HfRh2Zn (Fm-3m), neutral H interstitial, 32-atom cell, from the pure elements by HSE06 (remark: doubtful: it includes the strain energy of another functional's geometry) => formation energy 0.65 eV
Ge2 Si1 (Cm), neutral Ge monovacancy (site 4 of 8), 72-atom simulation cell, Ge-rich chemical potentials by r2SCAN (remark: doubtful) => formation energy 2.97 eV
Cd1 Mg1 Se1 Te1 (Cc), neutral Xe interstitial defect, 32-atom host supercell, chemical potentials taken from the elemental phases by r2SCAN => formation energy 3.39 eV
Al2 Ga5 In1 P8 (Pm), neutral interstitial P, 32-atom host supercell, chemical potentials taken from the elemental phases by HSE06 (remark: doubtful: it includes the strain energy of another functional's geometry) => formation energy 3.88 eV
Cs1 H1 P1 (P1), neutral H monovacancy (3-fold site), 36-atom host supercell, chemical potentials taken from the elemental phases by PBEsol+D3(BJ) (remark: doubtful: it includes the strain energy of another functional's geometry) => formation energy 0.77 eV
Sc4BiSb2 (I-42d), neutral Sc vacancy, 28-atom cell, from the pure elements by SOGGA (remark: doubtful: it includes the strain energy of another functional's geometry) => formation energy 1.55 eV
Mg4IrPtSi2 (P-6m2), neutral Pt vacancy, 32-atom cell, from the pure elements by vdW-DF3-opt1 (remark: doubtful: it includes the strain energy of another functional's geometry) => formation energy 4.06 eV
Ti4AuC2As (P-6m2), neutral As-on-Au antisite, 32-atom cell, from the pure elements by LDA (remark: doubtful: it includes the strain energy of another functional's geometry) => formation energy -0.79 eV
S1 Sb1 (P-3m1), neutral S antisite on the Sb site (site 3 of 3), 36-atom simulation cell, S-rich chemical potentials by MACE-MPA-0 (machine-learned potential) (remark: doubtful: it includes the strain energy of another functional's geometry) => formation energy -0.58 eV
Mg3Y3IrCuZn (P3), neutral Mg-on-Y antisite, 27-atom cell, from the pure elements by r2SCAN => formation energy 1.01 eV
Co1 Ru3 Ta1 Ti3 (P4mm), neutral Ru antisite on the Co site, 32-atom host supercell, chemical potentials taken from the elemental phases by r2SCAN => formation energy -0.60 eV
C2 Ga1 Ti4 (Cmcm), neutral Ti monovacancy (14-fold site), 42-atom host supercell, chemical potentials taken from the elemental phases by HSE06 (remark: doubtful: it includes the strain energy of another functional's geometry) => formation energy 4.14 eV
Hf2 Mo1 Pt1 (P4/mmm), neutral Pt antisite on the Hf site, 32-atom host supercell, chemical potentials taken from the elemental phases by vdW-DF2 (remark: doubtful: it includes the strain energy of another functional's geometry) => formation energy 0.40 eV
Sr2Pd4Zn3In (P-4m2), neutral Sr vacancy, 30-atom cell, from the pure elements by r2SCAN => formation energy 3.38 eV
F6 Na1 Rb2 Tl1 (Fm-3m), neutral Tl antisite on the Rb site, 40-atom host supercell, chemical potentials taken from the elemental phases by WC (remark: doubtful: it includes the strain energy of another functional's geometry) => formation energy 2.41 eV
spinel MgIn2Se4, neutral Mg monovacancy, 28-atom host supercell, chemical potentials taken from the elemental phases by r2SCAN => formation energy 4.78 eV
Cd5 Mg1 S6 (P3m1), neutral Cd antisite on the Mg site, 48-atom host supercell, chemical potentials taken from the elemental phases by PBEsol => formation energy 1.55 eV
Ni3Al (P63/mmc), neutral Al-on-Ni antisite, 24-atom cell, Ni-rich by LDA (remark: doubtful: it includes the strain energy of another functional's geometry) => formation energy 0.68 eV
Ag5ZnIn (P4/mmm), neutral Ag vacancy (11-fold site), 28-atom cell, from the pure elements by MACE-MPA-0 (machine-learned potential) => formation energy 0.55 eV
Al1 Nb2 O8 Sc1 (Cm), neutral O monovacancy (site 3 of 8), 36-atom host supercell, chemical potentials taken from the elemental phases by LDA (remark: doubtful: it includes the strain energy of another functional's geometry) => formation energy 6.95 eV
Mo14 Nb1 W1 (P4/mmm), neutral Mo monovacancy (site 5 of 5), 32-atom host supercell, chemical potentials taken from the elemental phases by PBEsol => formation energy 3.16 eV
Fe1 Ni3 Pt4 (I4/mmm), neutral Pt antisite on the Fe site, 32-atom host supercell, chemical potentials taken from the elemental phases by PBEsol => formation energy 0.79 eV
Ga6 S1 Se2 Te3 (Cm), neutral Ga monovacancy (site 2 of 6), 36-atom host supercell, chemical potentials taken from the elemental phases by rVV10 => formation energy 1.95 eV
La4 Ni1 Pt3 (Pmm2), neutral interstitial Ni, 32-atom host supercell, chemical potentials taken from the elemental phases by BEEF-vdW (remark: doubtful: it includes the strain energy of another functional's geometry) => formation energy 0.49 eV